Calculated properties

crystal	symmetry	system	theory	remark	result	lab value
Sr2AlNbO6	Fm-3m	-	BEEF-vdW	-	average electron effective mass 0.94 m_0	-
Li2Se2AsPS2	Pm	-	HSE06	doubtful: it includes the strain energy of another functional's geometry	formation enthalpy -0.61 eV/atom	-
VSi	Fm-3m	-	WC	doubtful: it includes the strain energy of another functional's geometry	energy difference ΔE with respect to the P213 phase 474.5 meV per atom	-
SrPbTeO6	P312	on the lattice of SrSnTeO6	PBEsol	-	Hill shear modulus 39.53 GPa; VRH Young's modulus 105.7 GPa; C11 209.7 GPa; C12 129.6 GPa; C13 69.12 GPa	-
GaIn3N2As2	Cm	-	AM05	doubtful: it includes the strain energy of another functional's geometry	formation enthalpy -0.01 eV/atom	-
NiZr3O	Cmcm	-1% uniaxial strain along [100]	PET-MAD-S 1.6 (machine-learned potential)	-	atomic volume 16.1 Å3/atom	-
B4P3As	P3m1	+1.2% shear strain between [11-20] and [1-100]	PBEsol	-	wavenumber of the lowest-lying optical phonon at the Brillouin zone centre (negative if imaginary) 130.8 1/cm; average electronic part of the relative permittivity 9.402; directionally averaged long-wavelength refractive index 3.066	-
CaPO3	R-3	-	PBEsol+D3(BJ)	-	harmonic mean of the directional hole effective masses 1.039 m_0	-
Y5Pb2O12	C2/m	-	r2SCAN	-	atomic volume 14.2 Å3/atom	-
SiO2	Cc	+4.5% shear strain between [010] and [001]	GLLB-SC	-	average electron effective mass 0.61 m_0	SiO2 (amorphous): electron mass 0.5 m_e (film, tunnelling effective mass, thermally grown thin oxide, Fowler-Nordheim tunnelling)
ScAuSe2	P3m1	-	MGGAC	-	average electron effective mass 0.91 m_0	-
γ-TeO2	P212121	+4.5% shear strain between [010] and [100]	DD-r2SCANH	-	theoretical energy gap 5.00 eV	unstrained TeO2 (α, P41212): optical gap 3.75 eV
CdPtLa2Mg4	Amm2	-	HSE06	-	atomic volume 25.2 Å3/atom	-
In4NPAs2	P3m1	-	PBEsol	-	theoretical energy gap 0.00 eV	-
ZnMgS2	P3m1	-	PBEsol	-	harmonic mean of the directional hole effective masses 0.513 m_0	-
In5N3As2	R3m	-	PET-OMAD-S (machine-learned potential)	-	formation enthalpy 0.11 eV/atom	-